DFT results

a-InGaO (In:Ga = 1:5), Ga atom (bonded to 4 O and 1 H; to 4 O without the defect; 1.81 Å from the defect) at an O vacancy holding two H (charge +2; as one H on metal and a hydroxyl; the missing O was bonded to 1 In and 2 Ga; nearest metals Ga at 1.8 Å, Ga at 1.9 Å, In at 2.3 Å, Ga at 3.1 Å and Ga at 3.3 Å) by DFT (r2SCAN) (remark: such values missed their lab check; a learned potential made the glass; the sign means little, as η is near 1) -> quadrupole coupling C_Q of ⁷¹Ga 10.7 MHz, field-gradient asymmetry η 0.99
a-InGaO (In:Ga = 1:2), Ga atom (bonded to 4 O; to 6 O without the defect; 2.18 Å from the defect) at an O vacancy with one H 3.4 Å away (charge +1; as H on metal; the missing O was bonded to 1 In and 3 Ga; the metals nearest to the vacant site are Ga at 1.8 Å, Ga at 2.0 Å, Ga at 2.2 Å, In at 2.7 Å and Ga at 3.3 Å) by HSE06 on r²SCAN geometries (remark: such values missed their lab check; a learned potential made the glass) -> quadrupole coupling C_Q of ⁷¹Ga 16.9 MHz
a-GaZnO (Ga:Zn = 1:1), Ga atom (bonded to 5 O at 1.83 to 2.22 Å), no defects, quench #7 by LAK on r²SCAN geometries (remark: such values missed their lab check; a learned potential made the glass) -> quadrupole coupling C_Q of ⁷¹Ga 23.3 MHz
In-Ga-Zn oxide (amorphous, 3:2:1 metal atomic ratio), Ga atom (bonded to 5 O at 1.82 to 2.18 Å), no defects, quench #7 by LAK on r²SCAN geometries (remark: such values missed their lab check; a learned potential made the glass) -> quadrupole coupling C_Q of ⁷¹Ga -23.1 MHz
In-Ga-Zn oxide (amorphous, 5:1:3 metal atomic ratio), Ga atom (bonded to 4 O; 2.30 Å from the defect) at interstitial H (charge +1; as a hydroxyl; nearest metals Ga at 2.3 Å, In at 2.5 Å, Ga at 2.8 Å, In at 2.9 Å and Zn at 3.0 Å) by LAK on r²SCAN geometries (remark: such values missed their lab check; a learned potential made the glass; includes a lasting rearrangement of the glass) -> quadrupole coupling C_Q of ⁷¹Ga 22.4 MHz
a-GaZnO (Ga:Zn = 2:1), Ga atom (bonded to 4 O; 3.07 Å from the defect) at interstitial H (charge -1; as a hydroxyl; nearest metals Ga at 2.4 Å, Ga at 2.4 Å, Ga at 2.7 Å, Zn at 2.8 Å and Ga at 3.1 Å) by HSE06 on r²SCAN geometries (remark: such values missed their lab check; a learned potential made the glass; metals trap two of the electrons; includes a lasting rearrangement of the glass) -> quadrupole coupling C_Q of ⁷¹Ga -7.5 MHz
low-density amorphous InGaZnO4 (5.24 g/cm³), Ga atom (bonded to 4 O; 2.92 Å from the defect) at interstitial H (charge -1; as a hydroxyl; nearest metals Zn at 2.5 Å, Zn at 2.6 Å, In at 2.8 Å, Ga at 2.9 Å and Zn at 3.1 Å) by DFT (r2SCAN) (remark: such values missed their lab check; a learned potential made the glass; the structure isn't a minimum in HSE06; metals trap two of the electrons, and in HSE06 such forms are almost never as stable as charge +1) -> quadrupole coupling C_Q of ⁷¹Ga 25.0 MHz, field-gradient asymmetry η 0.33
amorphous In-Ga-Zn oxide (In:Ga:Zn = 1:4:1), Ga atom (bonded to 4 O at 1.83 to 1.86 Å), defect-free, quenched sample 4 by LAK on r²SCAN geometries (remark: such values missed their lab check; a learned potential made the glass) -> quadrupole coupling C_Q of ⁷¹Ga -8.4 MHz
a-InGaO (In:Ga = 2:1), Ga atom (bonded to 5 O; 2.52 Å from the defect) at interstitial H (charge -1; as a hydroxyl; nearest metals Ga at 2.5 Å, In at 2.7 Å, In at 2.8 Å, In at 3.0 Å and In at 3.1 Å) by LAK on r²SCAN geometries (remark: such values missed their lab check; a learned potential made the glass; it may ionize in a larger cell; metals trap two of the electrons, and in HSE06 such forms are almost never as stable as charge +1; includes a lasting rearrangement of the glass) -> quadrupole coupling C_Q of ⁷¹Ga 14.1 MHz
a-GaZnO (Ga:Zn = 1:2), Ga atom (bonded to 4 O; 3.08 Å from the defect) at an O vacancy holding two H (charge 0; as two H on metals; the missing O was bonded to 1 Ga and 3 Zn; nearest metals Zn at 2.0 Å, Ga at 2.2 Å, Zn at 2.3 Å, Zn at 2.3 Å and Ga at 3.3 Å) by HSE06 on r²SCAN geometries (remark: such values missed their lab check; a learned potential made the glass; the sign means little, as η is near 1) -> quadrupole coupling C_Q of ⁷¹Ga -8.9 MHz
a-GaZnO (Ga:Zn = 1:5), Ga atom (with a share of the trapped electrons; neighbours O at 1.87, 1.91 and 1.96 Å; nearest metal Zn at 2.48 Å; 4.16 Å from the defect) at interstitial H (charge -1; as a hydroxyl; nearest metals Zn at 2.4 Å, Zn at 2.5 Å, Zn at 2.5 Å, Zn at 2.6 Å and Ga at 2.8 Å) by DFT (r2SCAN) (remark: such values missed their lab check; a learned potential made the glass; metals trap two of the electrons, and in HSE06 such forms are almost never as stable as charge +1; includes a lasting rearrangement of the glass) -> quadrupole coupling C_Q of ⁷¹Ga 20.7 MHz, field-gradient asymmetry η 0.67
In-Ga-Zn oxide (amorphous, 2:2:1 metal atomic ratio), Ga atom (bonded to 4 O; 3.81 Å from the defect) at interstitial H (charge +1; as a hydroxyl; nearest metals In at 2.7 Å, Zn at 2.9 Å, In at 3.0 Å, Zn at 3.0 Å and In at 3.0 Å) by LAK on r²SCAN geometries (remark: such values missed their lab check; a learned potential made the glass; includes a lasting rearrangement of the glass; the sign means little, as η is near 1) -> quadrupole coupling C_Q of ⁷¹Ga 15.8 MHz
amorphous Ga2O3, Ga atom (bonded to 4 O; 2.46 Å from the defect) at an O vacancy holding two H (charge +2; as one H on metal and a hydroxyl; the missing O was bonded to 3 Ga; nearest metals Ga at 1.9 Å, Ga at 2.3 Å, Ga at 2.5 Å, Ga at 2.7 Å and Ga at 2.9 Å) by HSE06 on r²SCAN geometries (remark: such values missed their lab check; a learned potential made the glass) -> quadrupole coupling C_Q of ⁷¹Ga 26.5 MHz
In-Ga-Zn oxide (amorphous, 1:2:1 metal atomic ratio), Ga atom (bonded to 5 O and 1 H; to 5 O without the defect; 2.11 Å from the defect) at an O vacancy with one H 3.9 Å away (charge -1; as H on metal; the missing O was bonded to 1 In and 2 Ga; the metals nearest to the vacant site are In at 1.4 Å, Ga at 1.7 Å, Zn at 2.2 Å, Ga at 2.8 Å and Zn at 3.6 Å) by DFT (r2SCAN) (remark: such values missed their lab check; a learned potential made the glass; metals trap two of the electrons, and in HSE06 such forms are almost never as stable as charge +1) -> quadrupole coupling C_Q of ⁷¹Ga 20.4 MHz, field-gradient asymmetry η 0.75
amorphous Ga-Zn oxide (Ga:Zn = 5:1), Ga atom (bonded to 4 O at 1.78 to 1.92 Å), defect-free, quenched sample 3 by r²SCAN with semicore states (remark: such values missed their lab check; a learned potential made the glass) -> quadrupole coupling C_Q of ⁷¹Ga 28.5 MHz
In-Ga-Zn oxide (amorphous, 3:1:2 metal atomic ratio), Ga atom (bonded to 4 O; 3.58 Å from the defect) at an O vacancy with one H 2.0 Å away (charge -1; as H on metal; the missing O was bonded to 3 In; the metals nearest to the vacant site are In at 1.7 Å, In at 1.7 Å, In at 2.2 Å, Ga at 3.6 Å and Ga at 3.6 Å) by DFT (r2SCAN) (remark: such values missed their lab check; a learned potential made the glass; metals trap two of the electrons, and in HSE06 such forms are almost never as stable as charge +1) -> quadrupole coupling C_Q of ⁷¹Ga -9.5 MHz, field-gradient asymmetry η 0.79